DFT results

orthorhombic FeTe₂, (1 1 0) surface, 11.9 Å slab
functional: r2SCAN
remark: doubtful: it includes the strain energy of another functional's geometry
surface energy: 1.03 J/m²

Hf₂PtNiGe₂ (R3m), (11-20) surface, 6.3 Å slab
functional: PBE
remark: doubtful: it includes the strain energy of another functional's geometry
surface energy: 1.98 J/m²

MgPb2 (P-6m2), (11-20) surface, 6.9 Å film
functional: LDA
remark: doubtful: it includes the strain energy of another functional's geometry
surface energy: 0.48 J/m²

Ta₄InTe₄Se₄ (F-43m), (0 0 1) surface, 5.6 Å slab
functional: r2SCAN
surface energy: 0.32 J/m²

hexagonal CrSi₂, (0001) surface, 6.4 Å slab
functional: r2SCAN
remark: doubtful: it includes the strain energy of another functional's geometry
surface energy: 2.02 J/m²

C14 YOs₂, (10-10) surface, 9.1 Å slab
functional: MACE-MPA-0 (machine-learned potential)
surface energy: 1.84 J/m²

AuGaTe₂ (P3m1), (11-20) surface, 4.4 Å slab
functional: LDA
surface energy: 0.22 J/m²

ScAgGe (P-62m), (10-10) surface, 15.7 Å slab
functional: rev-vdW-DF2
remark: doubtful: it includes the strain energy of another functional's geometry
surface energy: 1.55 J/m²

chalcopyrite ZnSnSb₂, (1 1 0) surface, 4.5 Å slab
functional: r2SCAN
surface energy: 0.46 J/m²

VSb2 (I4/mcm), (101) surface, 6.3 Å film
functional: LDA
remark: doubtful: it includes the strain energy of another functional's geometry
surface energy: 0.96 J/m²

InGaPAs (R3m), (11-20) surface, 6.1 Å slab
functional: PBE
remark: doubtful: it includes the strain energy of another functional's geometry
surface energy: 0.51 J/m²

zinc-blende GaAs (F-43m), (110) surface, 18.3 Å film
functional: LDA
remark: doubtful: it includes the strain energy of another functional's geometry
surface energy: 0.79 J/m²
measured: surface energy = 0.76 J/m² ((110) face, fracture surface energy)

NaInTe₂ (I4/mcm), (1 0 1) surface, 5.4 Å slab
functional: PBEsol
surface energy: 0.21 J/m²

rock salt SnAs (Fm-3m), (0 0 1) surface, 17.2 Å slab
functional: SevenNet-0 (machine-learned potential)
surface energy: 0.18 J/m²

Cd2AsCl (R3m), (11-20) surface, 6.6 Å film
functional: PET-MAD-S 1.6 (machine-learned potential)
surface energy: 0.26 J/m²

GaSb-I, (1 1 0) surface, 6.6 Å slab
functional: LDA
remark: doubtful: it includes the strain energy of another functional's geometry
surface energy: 0.66 J/m²

Hf₅C₂N₃ (R-3m), (1 0 0) surface, 8.4 Å slab
functional: PET-OMAD-S (machine-learned potential)
surface energy: 3.70 J/m²

CoCu (P-6m2), (11-20) surface, 6.1 Å slab
functional: EAM (force field)
surface energy: 1.97 J/m²

B27 TiSi, (0 1 0) surface, 7.2 Å slab
functional: PET-MAD-S 1.6 (machine-learned potential)
surface energy: 2.05 J/m²

Al3NPAs (Imm2), (010) surface, 3.7 Å film
functional: MACE-MPA-0 (machine-learned potential)
surface energy: 0.60 J/m²

InGaSTe (Pmn2₁), (1 0 0) surface, 4.1 Å slab
functional: PBEsol
surface energy: 0.18 J/m²

KTiS₂ (R-3m), (11-20) surface, 5.5 Å slab
functional: PBE
surface energy: 0.32 J/m²

NbSiC₂ (P3m1), (11-20) surface, 4.8 Å slab
functional: PBE
surface energy: 1.89 J/m²

ZrHfSi2 (P21/m), (010) surface, 3.8 Å film
functional: r2SCAN
remark: doubtful: it includes the strain energy of another functional's geometry
surface energy: 1.98 J/m²

Au2AgSn (Cmcm), (001) surface, 7.4 Å film
functional: PET-MAD-S 1.6 (machine-learned potential)
surface energy: 0.58 J/m²

ErTlSeTe (R3m), (11-20) surface, 4.3 Å slab
functional: MACE-MPA-0 (machine-learned potential)
surface energy: 0.32 J/m²

BeZnSnGeP₄ (I-4), (1 0 0) surface, 13.5 Å slab
functional: r2SCAN
remark: doubtful: it includes the strain energy of another functional's geometry
surface energy: 1.14 J/m²

fluorite-type CoSi2 (Fm-3m), (110) surface, 7.5 Å film
functional: LDA
remark: doubtful: it includes the strain energy of another functional's geometry
surface energy: 2.11 J/m²

β-Si₃N₄, (0001) surface, 4.4 Å slab
functional: r2SCAN
remark: doubtful: it includes the strain energy of another functional's geometry
surface energy: 3.19 J/m²
measured: Si3N4 (phase not stated): mean surface energy = 1.8 J/m² (powder, clean, not oxidised)

periclase (MgO), (1 1 0) surface, 18.0 Å slab
functional: SevenNet-l3i5+D3(BJ) (machine-learned potential)
surface energy: 2.60 J/m²
measured: MgO (Fm-3m): mean surface energy = 1 J/m² (298 K)

CuAl₇ (Pmmm), (1 1 0) surface, 11.4 Å slab
functional: MACE-MPA-0 (machine-learned potential)
surface energy: 0.73 J/m²

Ga₃PAsSb (Imm2), (1 0 0) surface, 6.0 Å slab
functional: PET-OMat-S+D3(BJ) (machine-learned potential)
surface energy: 0.79 J/m²